Computed values

[PBEsol] YSO [Cmce, no. 64]: bulk modulus B = 111 GPa
[PBEsol] ZrTaNb2 [P4/mmm]: bulk modulus B = 150 GPa
[MACE-MPA-0 (machine-learned potential)] SrCuGe3 [Fmm2]: bulk modulus B = 54 GPa
[r2SCAN] Ag7AuGe2Sb [Cm]: bulk modulus B = 92 GPa